Relaxed structures from a DFT study of P on In's site near the interface of Al2O3 on In-terminated InP(001)

They can include metastable forms and reference structures, such as a clean host or a free molecule. Learned potentials proposed many of the starting structures, and made any amorphous part.

A periodic cell (Al58H2In55O98P49, charge -2), relaxed in r2SCAN:
262
Lattice="11.8136 0 0 0 11.8136 0 0.3338 0.4991 31.6408" pbc="T T T"
In 6.472 5.748 0.013
In 0.525 0.142 0.104
O 7.96 10.896 0.087
In 9.007 3.081 0.164
In 2.781 3.346 0.243
In 11.517 6.342 0.175
In 6.122 0.066 0.431
In 8.971 9.28 0.937
In 2.979 9.116 1.027
P 4.54 4.788 1.546
P 7.439 1.811 1.717
P 10.318 4.674 1.687
P 7.33 7.553 1.744
P 1.581 1.741 1.83
P 1.383 7.441 1.843
P 10.678 10.825 1.898
P 4.606 10.671 2.033
In 11.842 3.212 3.206
In 5.921 3.32 3.165
In 3.09 6.107 3.235
In 8.872 6.151 3.225
In 8.99 0.351 3.256
In 3.042 0.368 3.404
In 6.026 9.046 3.413
In 0.101 9.152 3.351
P 1.573 4.643 4.683
P 7.402 4.725 4.703
P 10.388 7.614 4.694
P 7.55 10.613 4.748
P 4.61 1.805 4.777
P 10.392 1.816 4.783
P 4.452 7.624 4.784
P 1.615 10.608 4.791
In 11.84 0.244 6.246
In 3.034 3.206 6.227
In 8.893 3.289 6.232
In 0.107 6.172 6.16
In 5.973 6.169 6.25
In 6.088 0.293 6.295
In 3.049 9.148 6.295
In 9.001 9.11 6.266
P 1.551 1.728 7.679
P 4.482 4.691 7.701
P 10.424 4.744 7.663
P 1.568 7.61 7.686
P 7.435 7.671 7.703
P 4.563 10.61 7.731
P 10.46 10.558 7.72
P 7.51 1.86 7.775
P 9.312 0.749 8.659
In 11.87 3.221 9.126
In 11.856 9.042 9.145
In 3.017 0.252 9.169
In 5.915 3.214 9.201
In 3.028 6.158 9.165
In 8.93 6.189 9.155
In 6.059 9.187 9.284
P 10.311 1.731 10.464
P 7.622 10.71 10.547
P 1.526 4.707 10.638
P 7.429 4.714 10.632
P 4.504 7.627 10.64
P 1.49 10.576 10.613
P 4.481 1.703 10.682
P 10.38 7.624 10.69
In 11.716 0.202 12.034
In 8.891 3.172 12.042
In 6.037 11.964 12.039
In 2.96 3.189 12.086
In 11.837 6.124 12.148
In 5.966 6.161 12.147
In 2.948 9.065 12.052
In 8.783 9.103 12.074
P 1.411 1.739 13.517
P 7.428 1.74 13.549
P 4.439 10.539 13.475
P 4.46 4.64 13.578
P 10.363 4.608 13.612
P 1.497 7.63 13.623
P 10.301 10.522 13.597
P 7.479 7.564 13.677
In 2.963 0.235 14.849
In 8.902 0.29 15.034
In 5.916 3.143 15.044
In 2.982 6.106 15.032
In 5.958 9.158 14.95
In 11.817 3.163 15.134
In 11.727 9.019 15.088
In 8.923 6.031 15.16
P 4.585 1.442 16.42
P 4.586 7.573 16.441
P 1.374 10.725 16.363
P 7.262 10.758 16.458
P 7.391 4.538 16.643
P 1.537 4.674 16.572
P 10.381 1.635 16.654
P 10.464 7.423 16.735
In 2.935 9.105 17.423
In 8.794 9.106 17.522
In 3.017 2.916 17.632
In 6.3 6.416 17.945
In 0.297 0.415 18.164
In 8.811 2.97 18.153
In 6.013 0.335 18.415
In 0.418 6.142 18.415
O 1.478 7.914 18.364
O 7.28 8.085 18.601
O 1.485 2.004 18.783
O 7.742 1.38 19.144
O 4.403 3.283 19.152
H 9.576 4.025 19.298
O 2.638 10.124 19.304
O 8.589 10.217 19.363
O 3.348 5.961 19.665
Al 1.28 8.97 19.736
O 4.29 0.648 19.759
O 5.587 10.2 19.818
O 0.66 4.582 19.9
Al 7.102 9.273 19.91
Al 4.566 4.793 19.983
O 6.043 5.794 19.966
O 11.387 9.324 19.992
O 11.505 11.768 20.105
Al 1.079 2.903 20.226
Al 10.065 10.638 20.317
Al 3.941 10.81 20.31
O 11.683 6.933 20.639
Al 4.332 2.202 20.731
Al 7.912 1.397 20.946
O 11.37 2.451 21.006
O 6.203 2.156 21.127
Al 3.04 6.779 21.133
O 2.223 8.301 21.098
O 2.548 2.908 21.225
O 9.482 0.439 21.335
Al 0.394 5.478 21.384
O 7.119 8.213 21.385
Al 6.153 6.694 21.527
Al 10.924 8.324 21.499
O 4.706 3.996 21.582
O 9.532 9.54 21.617
O 8.481 3.042 21.699
Al 11.332 0.777 21.786
O 3.141 10.622 21.986
Al 10.21 3.238 22.128
Al 6.643 3.658 22.118
O 2.061 5.624 22.129
O 4.49 6.888 22.136
O 7.252 11.934 22.136
O 4.222 1.155 22.344
O 10.871 4.87 22.396
O 1.196 0.881 22.549
Al 3.02 4.051 22.581
O 6.866 5.424 22.555
O 9.815 7.374 22.638
Al 2.117 9.231 22.618
Al 8.424 8.557 22.678
O 0.298 9.043 22.681
Al 5.9 1.054 22.801
Al 8.902 11.505 23.004
Al 2.809 12.106 22.996
O 10.798 11.457 23.215
O 10.923 2.293 23.453
O 6.434 2.664 23.571
Al 10.191 6.001 23.644
O 1.564 3.702 23.763
O 2.838 8.084 23.788
O 4.097 4.723 23.871
O 8.491 9.972 23.861
Al 0.981 2.018 23.952
Al 3.77 6.541 23.968
O 7.563 7.693 24.026
Al 11.726 10.212 23.978
O 8.759 1.106 24.146
Al 7.162 6.007 24.249
O 1.743 10.319 24.237
O 8.872 5.181 24.448
O 2.74 1.203 24.545
O 6.086 0.418 24.578
O 11.664 6.339 24.595
Al 7.258 1.727 24.795
Al 1.129 5.081 24.867
O 5.266 6.834 24.852
Al 10.228 1.627 25.095
Al 8.128 8.945 25.291
Al 2.355 8.958 25.252
O 12.016 1.407 25.411
Al 4.983 4.523 25.385
O 6.72 4.75 25.421
O 2.561 5.937 25.383
O 10.95 9.552 25.411
O 6.316 9.556 25.576
O 9.401 7.58 25.763
Al 8.454 4.122 25.904
Al 11.317 7.749 25.877
O 10.153 3.31 25.983
Al 5.367 8.154 26.049
Al 3.651 1.368 26.061
O 4.57 2.935 26.126
Al 6.04 11.231 26.051
O 7.765 2.49 26.239
O 0.999 4.258 26.449
O 1.199 8.301 26.384
O 3.687 8.733 26.365
O 9.685 0.454 26.475
O 4.526 11.786 26.738
O 8.546 9.721 26.891
Al 10.228 10.513 26.884
Al 0.72 0.958 26.995
O 4.462 5.304 27.002
Al 2.581 5.068 27.144
Al 11.372 3.573 27.246
O 11.059 6.518 27.203
Al 9.294 6.637 27.248
O 6.528 7.442 27.235
O 12.035 11.156 27.238
O 2.359 1.419 27.309
O 8.606 5.043 27.443
O 6.903 12.075 27.396
Al 8.389 1.283 27.587
Al 2.561 8.068 27.754
Al 4.784 3.621 27.892
O 11.506 1.974 28.039
O 1.889 6.407 28.109
Al 5.526 6.314 28.264
Al 7.621 8.862 28.251
O 3.043 3.772 28.361
O 10.78 9.421 28.411
O 4.122 7.523 28.54
Al 5.366 12.132 28.538
O 4.864 2.046 28.614
O 6.124 4.614 28.641
Al 12.05 6.118 28.572
O 6.038 9.68 28.594
O 8.811 7.479 28.661
O 8.511 2.67 28.752
O 11.648 4.412 28.822
Al 0.384 10.353 28.777
Al 3.045 1.899 28.945
Al 7.854 4.252 28.92
O 1.974 9.505 28.861
O 9.218 12.125 29.015
O 3.667 11.922 29.334
Al 10.669 1.208 29.434
Al 5.145 8.546 29.562
Al 9.982 8.41 29.68
O 8.439 9.551 29.748
O 11.427 7.101 29.811
O 6.109 7.094 29.912
O 11.793 11.693 29.908
Al 2.999 10.487 29.984
Al 8.056 11.225 29.993
O 6.447 12.014 30.013
O 1.718 2.134 30.135
Al 0.568 3.49 30.186
O 8.119 4.848 30.609
O 10.907 2.482 30.724
O 4.154 9.359 30.713
H 4.261 3.03 30.841
O 1.296 4.753 31.17
O 10.399 8.513 31.415
O 2.116 10.838 31.449

A periodic cell (Al58H2In55O98P49, charge -2), relaxed in r2SCAN:
262
Lattice="11.8136 0 0 0 11.8136 0 0.3338 0.4991 31.6408" pbc="T T T"
In 6.436 5.718 0.012
In 0.478 0.113 0.099
O 7.888 10.837 0.111
In 8.963 3.038 0.156
In 11.475 6.294 0.181
In 2.739 3.307 0.257
In 6.057 0.025 0.441
In 8.912 9.222 0.947
In 2.928 9.077 1.014
P 4.496 4.758 1.545
P 7.388 1.772 1.713
P 10.264 4.624 1.687
P 1.491 1.714 1.823
P 1.337 7.406 1.841
P 7.28 7.49 1.768
P 10.628 10.773 1.889
P 4.521 10.646 2.048
In 8.942 0.304 3.245
In 11.773 3.179 3.233
In 5.847 3.26 3.163
In 3.033 6.064 3.236
In 8.813 6.064 3.242
In 2.914 0.329 3.407
In 5.959 9.009 3.393
In 11.834 9.086 3.35
P 4.488 1.765 4.741
P 1.515 4.609 4.695
P 7.352 4.623 4.73
P 10.333 7.525 4.69
P 7.488 10.571 4.716
P 10.324 1.766 4.809
P 4.394 7.59 4.777
P 1.493 10.563 4.825
In 6.003 0.257 6.226
In 2.967 3.169 6.238
In 5.915 6.111 6.225
In 11.853 6.105 6.19
In 8.924 9.052 6.212
In 11.771 0.219 6.305
In 8.813 3.197 6.306
In 2.976 9.104 6.287
P 1.484 1.713 7.724
P 10.392 4.649 7.707
P 4.416 4.679 7.696
P 1.496 7.592 7.693
P 7.409 7.595 7.667
P 10.338 10.455 7.749
P 4.492 10.587 7.687
P 7.364 1.717 7.764
P 8.496 11.539 8.623
In 3.004 0.243 9.167
In 5.949 3.263 9.153
In 2.968 6.137 9.165
In 8.92 6.155 9.152
In 5.956 9.087 9.153
In 11.897 9.09 9.195
In 11.767 3.109 9.275
P 10.23 1.552 10.544
P 7.537 10.578 10.466
P 4.493 1.745 10.627
P 1.495 4.67 10.64
P 4.475 7.584 10.64
P 7.465 4.692 10.658
P 10.413 7.604 10.662
P 1.512 10.611 10.669
In 6.118 0.306 11.986
In 9.054 3.193 12.03
In 11.816 0.352 12.091
In 3.003 3.221 12.086
In 6.012 6.174 12.133
In 2.995 9.089 12.058
In 8.952 9.148 12.07
In 11.88 6.139 12.163
P 4.555 10.587 13.396
P 7.509 1.808 13.541
P 1.53 1.792 13.598
P 4.507 4.672 13.578
P 7.531 7.634 13.617
P 1.541 7.661 13.628
P 10.391 10.589 13.606
P 10.411 4.665 13.656
In 3.091 0.25 14.846
In 6.013 9.199 14.928
In 8.928 0.312 15.032
In 5.972 3.181 15.04
In 3.024 6.132 15.034
In 11.782 9.055 15.102
In 11.865 3.204 15.158
In 8.962 6.109 15.152
P 1.452 10.761 16.344
P 4.656 1.48 16.437
P 4.633 7.612 16.423
P 7.294 10.786 16.46
P 7.441 4.586 16.632
P 1.584 4.712 16.59
P 10.416 1.657 16.652
P 10.503 7.471 16.743
In 2.98 9.129 17.432
In 8.825 9.14 17.528
In 3.05 2.933 17.628
In 6.332 6.444 17.942
In 8.85 2.999 18.149
In 0.336 0.43 18.153
In 6.046 0.365 18.424
In 0.463 6.171 18.429
O 1.508 7.951 18.363
O 7.311 8.111 18.602
O 1.512 2.026 18.777
O 7.774 1.412 19.144
O 4.425 3.307 19.153
H 9.599 4.05 19.307
O 2.66 10.155 19.309
O 8.605 10.248 19.367
O 3.35 5.978 19.668
Al 1.303 9.003 19.737
O 4.31 0.671 19.76
O 5.607 10.223 19.819
O 0.674 4.596 19.903
Al 7.122 9.296 19.912
Al 4.577 4.817 19.983
O 6.05 5.824 19.96
O 11.407 9.342 19.994
O 11.523 11.787 20.094
Al 1.096 2.918 20.223
Al 10.084 10.657 20.316
Al 3.963 10.835 20.315
O 11.698 6.945 20.635
Al 4.35 2.225 20.729
Al 7.934 1.416 20.945
O 11.387 2.465 21.006
O 6.22 2.171 21.124
Al 3.047 6.797 21.138
O 2.237 8.322 21.099
O 2.563 2.922 21.223
O 9.502 0.453 21.334
Al 0.403 5.49 21.386
O 7.13 8.23 21.383
Al 6.163 6.712 21.527
Al 10.939 8.336 21.497
O 4.72 4.013 21.58
O 9.545 9.553 21.615
O 8.497 3.057 21.702
Al 11.348 0.789 21.782
O 3.157 10.639 21.992
Al 10.226 3.249 22.129
Al 6.656 3.671 22.118
O 2.07 5.638 22.134
O 4.5 6.9 22.137
O 7.27 11.947 22.128
O 4.237 1.174 22.341
O 10.88 4.882 22.397
O 1.207 0.893 22.545
Al 3.027 4.062 22.581
O 6.875 5.437 22.551
O 9.825 7.385 22.633
Al 2.128 9.248 22.624
Al 8.435 8.567 22.675
O 0.309 9.051 22.681
Al 5.915 1.064 22.794
Al 8.917 11.511 23
Al 2.824 12.128 22.99
O 10.812 11.464 23.213
O 10.932 2.3 23.453
O 6.448 2.671 23.569
Al 10.192 6.011 23.643
O 1.568 3.709 23.759
O 2.846 8.092 23.788
O 4.104 4.729 23.871
O 8.498 9.98 23.859
Al 0.985 2.025 23.954
Al 3.774 6.547 23.969
O 7.569 7.701 24.02
Al 11.732 10.216 23.981
O 8.768 1.107 24.147
Al 7.162 6.016 24.249
O 1.746 10.323 24.244
O 8.874 5.188 24.446
O 2.744 1.213 24.542
O 6.092 0.421 24.571
O 11.665 6.345 24.596
Al 7.265 1.728 24.793
O 5.273 6.842 24.85
Al 1.129 5.086 24.864
Al 10.232 1.629 25.097
Al 2.356 8.96 25.254
Al 8.129 8.95 25.286
O 12.018 1.405 25.411
Al 4.986 4.52 25.384
O 6.722 4.753 25.417
O 2.561 5.942 25.381
O 10.948 9.553 25.41
O 6.315 9.56 25.572
O 9.401 7.582 25.761
Al 8.454 4.123 25.899
Al 11.316 7.751 25.877
O 10.152 3.311 25.979
Al 5.366 8.159 26.049
Al 6.036 11.235 26.045
Al 3.646 1.371 26.062
O 4.571 2.935 26.125
O 7.763 2.49 26.239
O 0.997 4.259 26.445
O 1.198 8.301 26.383
O 3.687 8.734 26.366
O 9.681 0.455 26.483
O 4.519 11.786 26.731
O 8.542 9.72 26.89
Al 10.222 10.51 26.884
Al 0.716 0.955 26.997
O 4.459 5.303 26.997
Al 2.579 5.068 27.142
Al 11.37 3.573 27.243
O 11.058 6.517 27.202
Al 9.292 6.634 27.243
O 6.525 7.443 27.234
O 12.029 11.153 27.236
O 2.353 1.421 27.308
O 8.604 5.041 27.44
O 6.892 12.075 27.395
Al 8.378 1.279 27.591
Al 2.558 8.065 27.752
Al 4.779 3.619 27.89
O 11.496 1.971 28.035
O 1.885 6.404 28.107
Al 7.616 8.857 28.249
Al 5.521 6.312 28.26
O 3.041 3.774 28.361
O 10.772 9.412 28.411
O 4.117 7.52 28.537
Al 5.354 12.131 28.535
O 4.854 2.044 28.613
O 6.119 4.611 28.634
Al 12.047 6.116 28.573
O 6.033 9.674 28.597
O 8.508 2.668 28.75
O 8.804 7.471 28.657
O 11.639 4.41 28.82
Al 0.377 10.343 28.772
Al 3.034 1.902 28.948
Al 7.847 4.249 28.915
O 1.969 9.501 28.854
O 9.191 12.12 29.031
O 3.655 11.92 29.331
Al 10.649 1.2 29.423
Al 5.137 8.541 29.563
Al 9.971 8.398 29.682
O 8.433 9.544 29.744
O 11.432 7.103 29.811
O 6.099 7.086 29.911
O 11.771 11.683 29.898
Al 2.989 10.484 29.979
Al 8.029 11.21 30.005
O 6.423 12.009 30.015
O 1.699 2.13 30.127
Al 0.541 3.477 30.187
O 8.094 4.832 30.609
O 10.883 2.464 30.717
O 4.142 9.354 30.711
H 4.223 2.974 30.868
O 1.263 4.737 31.179
O 10.344 8.456 31.427
O 2.086 10.82 31.435

A periodic cell (Al58H2In55O98P49, charge -1, net moment 1 μB), relaxed in r2SCAN:
262
Lattice="11.8136 0 0 0 11.8136 0 0.3338 0.4991 31.6408" pbc="T T T"
In 6.465 5.74 0.012
In 0.524 0.147 0.091
O 7.928 10.877 0.101
In 9.001 3.077 0.158
In 2.775 3.334 0.236
In 11.508 6.328 0.173
In 6.096 0.06 0.43
In 8.95 9.262 0.928
In 2.962 9.109 1.02
P 4.533 4.779 1.553
P 7.429 1.802 1.71
P 10.302 4.676 1.701
P 1.572 1.736 1.833
P 1.37 7.432 1.847
P 7.327 7.526 1.764
P 10.667 10.809 1.879
P 4.585 10.662 2.042
In 8.986 0.341 3.228
In 11.836 3.217 3.197
In 5.916 3.307 3.16
In 3.077 6.096 3.231
In 8.868 6.144 3.261
In 0.077 9.14 3.337
In 3.024 0.363 3.405
In 6.002 9.022 3.4
P 1.561 4.641 4.693
P 7.395 4.695 4.73
P 10.374 7.634 4.737
P 7.532 10.602 4.716
P 4.597 1.799 4.778
P 10.383 1.808 4.763
P 4.435 7.608 4.792
P 1.596 10.588 4.791
In 11.861 0.263 6.209
In 3.03 3.208 6.227
In 8.884 3.25 6.237
In 0.088 6.157 6.172
In 6.053 0.243 6.255
In 5.962 6.158 6.253
In 3.029 9.129 6.296
In 8.943 9.132 6.275
P 1.552 1.727 7.681
P 4.487 4.673 7.714
P 10.41 4.714 7.672
P 1.522 7.627 7.701
P 7.422 7.662 7.712
P 4.544 10.589 7.725
P 10.411 10.639 7.746
P 7.51 1.747 7.775
P 9.542 0.886 8.518
In 11.874 3.209 9.145
In 8.931 6.182 9.148
In 3.021 0.25 9.16
In 5.935 3.181 9.204
In 3.014 6.16 9.164
In 11.829 9.075 9.183
In 6.043 9.179 9.283
P 10.343 1.667 10.516
P 7.614 10.717 10.509
P 1.52 4.703 10.638
P 7.435 4.7 10.62
P 4.503 7.612 10.639
P 1.512 10.57 10.619
P 4.48 1.696 10.677
P 10.369 7.619 10.689
In 8.878 3.161 12.044
In 6.045 11.966 12.029
In 2.969 3.193 12.084
In 5.97 6.148 12.144
In 2.96 9.048 12.061
In 8.793 9.127 12.056
In 11.78 11.981 12.093
In 11.84 6.127 12.15
P 1.436 1.749 13.533
P 7.43 1.729 13.55
P 4.455 10.534 13.463
P 4.465 4.638 13.578
P 10.368 4.596 13.596
P 1.5 7.625 13.625
P 7.484 7.576 13.645
P 10.305 10.515 13.605
In 2.995 0.236 14.857
In 8.907 0.288 15.045
In 5.926 3.148 15.049
In 2.989 6.105 15.038
In 5.967 9.154 14.952
In 11.819 3.167 15.147
In 8.932 6.043 15.141
In 11.742 9.017 15.102
P 4.6 1.448 16.426
P 4.594 7.57 16.44
P 1.393 10.728 16.355
P 7.267 10.755 16.456
P 7.406 4.549 16.629
P 1.541 4.678 16.575
P 10.388 1.632 16.656
P 10.47 7.421 16.727
In 2.951 9.108 17.43
In 8.8 9.104 17.526
In 3.024 2.918 17.639
In 6.309 6.415 17.949
In 0.313 0.412 18.166
In 8.819 2.973 18.155
In 6.019 0.331 18.429
In 0.442 6.148 18.433
O 1.477 7.93 18.354
O 7.282 8.09 18.598
O 1.488 2.009 18.78
O 7.746 1.386 19.139
O 4.41 3.292 19.148
H 9.58 4.037 19.291
O 2.643 10.134 19.299
O 8.592 10.223 19.354
O 3.34 5.966 19.662
Al 1.282 8.98 19.734
O 4.291 0.657 19.753
O 5.595 10.216 19.807
O 0.66 4.581 19.9
Al 7.106 9.278 19.91
Al 4.562 4.8 19.986
O 6.039 5.801 19.962
O 11.387 9.327 19.983
O 11.509 11.771 20.099
Al 1.081 2.903 20.229
Al 10.065 10.643 20.315
Al 3.943 10.82 20.312
O 11.687 6.933 20.625
Al 4.337 2.209 20.733
Al 7.915 1.402 20.947
O 11.369 2.452 21.005
O 6.206 2.161 21.122
Al 3.038 6.783 21.134
O 2.225 8.306 21.091
O 2.552 2.911 21.222
O 9.484 0.439 21.329
Al 0.394 5.479 21.385
O 7.117 8.218 21.381
Al 6.154 6.698 21.528
Al 10.924 8.324 21.493
O 4.706 3.999 21.58
O 9.53 9.537 21.607
O 8.485 3.045 21.696
Al 11.334 0.778 21.784
O 3.142 10.626 21.982
Al 10.212 3.24 22.131
Al 6.646 3.661 22.118
O 2.06 5.626 22.127
O 4.49 6.889 22.132
O 7.255 11.938 22.135
O 4.226 1.155 22.34
O 10.872 4.873 22.394
O 1.197 0.886 22.547
Al 3.019 4.054 22.583
O 6.868 5.426 22.551
O 9.817 7.374 22.631
Al 2.118 9.235 22.617
Al 8.426 8.558 22.676
O 0.298 9.045 22.673
Al 5.902 1.055 22.805
Al 8.903 11.509 23.005
Al 2.81 12.109 22.996
O 10.8 11.457 23.208
O 10.924 2.297 23.455
O 6.438 2.665 23.57
Al 10.191 6.005 23.644
O 1.564 3.705 23.762
O 2.839 8.086 23.784
O 4.099 4.726 23.871
O 8.495 9.974 23.857
Al 0.979 2.021 23.953
Al 3.771 6.543 23.97
O 7.564 7.696 24.023
Al 11.726 10.212 23.974
O 8.761 1.107 24.15
Al 7.161 6.009 24.248
O 1.744 10.32 24.232
O 8.872 5.183 24.446
O 2.741 1.205 24.544
O 6.087 0.421 24.581
O 11.664 6.342 24.594
Al 7.259 1.731 24.797
Al 1.129 5.084 24.867
O 5.269 6.837 24.851
Al 10.228 1.632 25.099
Al 2.356 8.96 25.25
Al 8.13 8.949 25.289
O 12.015 1.41 25.413
Al 4.983 4.524 25.385
O 6.72 4.751 25.42
O 2.562 5.939 25.383
O 10.951 9.556 25.41
O 6.318 9.559 25.578
O 9.401 7.583 25.761
Al 8.454 4.126 25.903
Al 11.318 7.753 25.874
O 10.152 3.314 25.986
Al 5.369 8.157 26.047
Al 3.649 1.371 26.061
O 4.569 2.939 26.129
Al 6.041 11.234 26.054
O 7.764 2.493 26.244
O 1.2 8.305 26.383
O 3.689 8.735 26.363
O 9.685 0.46 26.484
O 0.999 4.263 26.451
O 4.526 11.791 26.742
O 8.548 9.723 26.893
Al 10.229 10.516 26.884
Al 0.718 0.962 26.997
O 4.462 5.307 27.003
Al 2.581 5.071 27.143
Al 11.371 3.579 27.247
O 11.059 6.523 27.202
Al 9.293 6.64 27.245
O 6.527 7.448 27.239
O 12.033 11.16 27.239
O 2.357 1.423 27.311
O 8.606 5.047 27.443
O 6.901 12.078 27.402
Al 8.387 1.287 27.592
Al 2.563 8.072 27.752
Al 4.783 3.626 27.894
O 11.508 1.982 28.045
O 1.892 6.411 28.109
Al 5.524 6.317 28.264
Al 7.623 8.863 28.252
O 3.042 3.777 28.368
O 10.78 9.424 28.417
O 4.122 7.529 28.543
Al 5.362 12.138 28.537
O 4.862 2.052 28.62
O 6.125 4.618 28.645
Al 12.053 6.125 28.567
O 6.044 9.685 28.606
O 8.811 7.479 28.662
O 8.519 2.676 28.758
O 11.648 4.42 28.825
Al 0.384 10.357 28.776
Al 3.043 1.904 28.943
Al 7.854 4.257 28.918
O 1.974 9.509 28.861
O 9.208 12.129 29.029
O 3.664 11.928 29.338
Al 10.66 1.214 29.432
Al 5.145 8.549 29.566
Al 9.982 8.408 29.68
O 11.437 7.106 29.811
O 8.441 9.55 29.756
O 6.106 7.095 29.921
O 11.79 11.701 29.906
Al 2.998 10.49 29.981
Al 8.044 11.221 29.997
O 6.437 12.019 30.018
O 1.723 2.144 30.146
Al 0.564 3.495 30.184
O 8.116 4.849 30.613
O 10.905 2.486 30.73
O 4.152 9.362 30.718
H 4.275 3.022 30.856
O 1.286 4.75 31.186
O 10.38 8.486 31.423
O 2.11 10.838 31.447
